Compound & Space group & Case & Theory & Remark & Result \\
\hline
Ag$_{2}$Cu$_{5}$ & R$\bar{3}$m & - & r²SCAN+SOC & - & density of electronic states g(E) within roughly 0.2 eV on either side of the Fermi level 0.276 states/eV per atom \\
MgVN$_{2}$ (10$\bar{1}$0) & R$\bar{3}$m & film 4.2 angstroms in thickness & HSE06 & - & density of electronic states g(E) within roughly 0.2 eV on either side of the Fermi level 0.159 states/eV per atom; spin polarization P close to the Fermi level 100 %; maximum site-projected spin moment 1.141 μ_B \\
InAl$_{3}$N$_{2}$P$_{2}$ & P3m1 & - & HSEsol & - & density of electronic states g(E) within roughly 0.2 eV on either side of the Fermi level 0.070 states/eV per atom \\
Ti2Co2In & P4/mbm & - & HSE06 & - & density of electronic states g(E) within roughly 0.2 eV on either side of the Fermi level 0.518 states/eV per atom \\
rubidium copper trichloride (RbCuCl$_{3}$) & I4/mcm & (100)-oriented surface, film 3.5 angstroms in thickness & r2SCAN & doubtful: the k-mesh, or the interpolation on it, may be too coarse & density of electronic states g(E) within roughly 0.2 eV on either side of the Fermi level 0.013 states/eV per atom \\
tin arsenide (SnAs) & - & slab cut parallel to the (10$\bar{1}$0) plane, approx. thickness 10 Å, Au instead of the outermost As & LDA & doubtful & density of electronic states g(E) within roughly 0.2 eV on either side of the Fermi level 0.285 states/eV per atom \\
TiRuIrAl & - & (110) film, about 11 Å thick, with Tl for the outermost Al & SG4 & - & density of electronic states g(E) within roughly 0.2 eV on either side of the Fermi level 0.590 states/eV per atom \\
NiAlGe & F$\bar{4}$3m & - & r2SCAN & - & density of electronic states g(E) within roughly 0.2 eV on either side of the Fermi level 0.330 states/eV per atom; average band velocity magnitude at E$_{F}$ 9.203 10⁵ m/s \\
Ta$_{4}$NbC$_{4}$ (001) & I4/m & film 4.4 angstroms in thickness & HSE06 & - & density of electronic states g(E) within roughly 0.2 eV on either side of the Fermi level 0.371 states/eV per atom \\
Ta$_{2}$NbC$_{3}$ & P$\bar{3}$m1 & - & r2SCAN & - & density of electronic states g(E) within roughly 0.2 eV on either side of the Fermi level 0.312 states/eV per atom \\
SrAu$_{6}$Si & R$\bar{3}$m & - & BEEF-vdW & - & density of electronic states g(E) within roughly 0.2 eV on either side of the Fermi level 0.335 states/eV per atom \\
Sr$_{2}$LaAg$_{6}$ (10$\bar{1}$0) & P6/mmm & film 21.3 angstroms in thickness & HISS & doubtful & density of electronic states g(E) within roughly 0.2 eV on either side of the Fermi level 0.418 states/eV per atom \\
Pt$_{2}$ZnGe$_{2}$ (11$\bar{2}$0) & P$\bar{3}$m1 & film 8.6 angstroms in thickness & HISS & - & density of electronic states g(E) within roughly 0.2 eV on either side of the Fermi level 0.212 states/eV per atom \\
BaPdAg$_{2}$Ga$_{4}$ & R$\bar{3}$m & - & HSE06 & - & density of electronic states g(E) within roughly 0.2 eV on either side of the Fermi level 0.347 states/eV per atom \\
HfTiSi & P-62m & - & HSE06 & - & density of electronic states g(E) within roughly 0.2 eV on either side of the Fermi level 0.344 states/eV per atom \\
ZrCu$_{3}$ & P6$_{3}$/mmc & - & PBEsol & - & density of electronic states g(E) within roughly 0.2 eV on either side of the Fermi level 0.730 states/eV per atom \\
V$_{6}$Mo & - & slab cut parallel to the (100) plane, ~9 Å slab cut parallel to {332} of the cubic parent structure, with Ti occupying the outermost V sites & BEEF-vdW & - & density of electronic states g(E) within roughly 0.2 eV on either side of the Fermi level 1.631 states/eV per atom \\
LuAu3 & Pmmn & - & HISS+SOC & - & density of electronic states g(E) within roughly 0.2 eV on either side of the Fermi level 0.303 states/eV per atom \\
rhenium ditelluride (ReTe$_{2}$) & - & slab cut parallel to the (001) plane, thickness: approx. 13 Å & r²SCAN+rVV10 & - & density of electronic states g(E) within roughly 0.2 eV on either side of the Fermi level 0.511 states/eV per atom \\
W$_{3}$GaAl$_{3}$Ge$_{2}$ (001) & C2 & film 13.3 angstroms in thickness & HSE06 & - & density of electronic states g(E) within roughly 0.2 eV on either side of the Fermi level 0.297 states/eV per atom \\
Zr$_{3}$NbN$_{3}$ (010) & Cmcm & film 9.0 angstroms in thickness & r²SCAN+SOC & - & density of electronic states g(E) within roughly 0.2 eV on either side of the Fermi level 0.514 states/eV per atom \\
WAlO4 & Cmmm & (010) surface, 10.0 Å film & PBEsol & - & density of electronic states g(E) within roughly 0.2 eV on either side of the Fermi level 0.372 states/eV per atom \\
Bi2AsS & R-3m & (11-20) surface, 6.0 Å film & PBEsol & doubtful & density of electronic states g(E) within roughly 0.2 eV on either side of the Fermi level 0.484 states/eV per atom \\
YNiGe$_{2}$ (001) & Cmcm & film 8.3 angstroms in thickness & HSE03 & - & density of electronic states g(E) within roughly 0.2 eV on either side of the Fermi level 0.344 states/eV per atom \\